Computed values

Compound; Space group; Case; Functional; Result
Mg4 O8 Si1 Sn1; F-43m; -; r2SCAN; effective mass of electrons 0.36 m₀
Al1 Pt1 Zn2; P4/mmm; -; MACE-MPA-0 (machine-learned potential); E_form -0.42 eV/atom
Bi1 Sc2 Te1; C2/m; -; PBEsol; cell volume per atom 25.3 Å³/atom
ordered BaSe0.25Te0.75; Pmmm; 6 GPa; r2SCAN+D4; static dielectric constant ε0 10.5